Calculated properties

compound	symmetry	method	result
monoclinic Mn1 V10	C2/m	r²SCAN	net moment 0.00 μB/atom
orthorhombic H5 Mn1 Zn2	Imm2	r2SCAN shifted to the HSE06 gap	refractive index at long wavelengths 2.36; electronic permittivity 5.58; refractive index at 589 nm 2.45; birefringence at long wavelengths 0.017; birefringence at 589 nm 0.026; onset of direct absorption at 1 per μm 2.93 eV
hexagonal Ca1 Cu1 Ge1	P6₃/mmc	r²SCAN	absorption of a small sphere in water (400 to 700 nm) 31 μm²/μm³; absorption of a small sphere in water (700 to 1350 nm) 6.6 μm²/μm³
orthorhombic Cr1 Fe1 Mg14 O16	Pmmm	r2SCAN+U	energy above hull 59 meV/atom; density 3.86 g/cm³
monoclinic Cu5 Te6	C2/m	r²SCAN	absorption of a small sphere in water (400 to 700 nm) 34 μm²/μm³; absorption of a small sphere in water (700 to 1350 nm) 2.3 μm²/μm³
cubic Fe1 Ir1 Mn1 V1	F-43m	r²SCAN	electrons per atom (filled shells, V 3d) 3.8; band centre from the Fermi level (filled shells, V 3d) -2.56 eV; electrons per atom (filled shells, Mn 3d) 5.7; band centre from the Fermi level (filled shells, Mn 3d) -2.48 eV; electrons per atom (filled shells, Fe 3d) 6.9; band centre from the Fermi level (filled shells, Fe 3d) -2.08 eV
rhombohedral TCP	R-3m	r²SCAN	mean electron mass 1.70 m_e
orthorhombic Co3 Zn1 Zr4	Pmm2	r²SCAN	energy of formation -0.23 eV/atom
orthorhombic La1 O8 Sr3 V2	Amm2	r2SCAN+U	calculated least direct gap 0.68 eV
tetragonal Pd1 Rh1 Sn2 Sr1	P4/nmm	r²SCAN	volume 22.6 Å³/atom
orthorhombic Sn2 Sr1 Te3	Immm	r2SCAN+rVV10	mean electron mass 0.14 m_e
hexagonal Ni1 V3 Zr2	P6₃/mmc	r²SCAN	field gradient Vzz (Zr) -5.13 ×10²¹ V/m²; field gradient's asymmetry (Zr) 0.15; quadrupole coupling size (Zr) 21.8 MHz; highest NQR line (Zr) 6.52 MHz; field gradient Vzz (V) -2.60 ×10²¹ V/m²; field gradient's asymmetry (V) 0.01